First-principles data

## a C dangling bond (backed by three Si) near the interface of SiO2 on the polar faces of 4H-SiC (model 4), 0.9 Å into the 4H-SiC from interface 2, the C face, (000-1), of 4H-SiC against SiO2
TASK results
remark: one site in one model; the same calculation in HSE06 failed its lab check
ε(0/-1) − E_VBM, 4H-SiC: 1.09 eV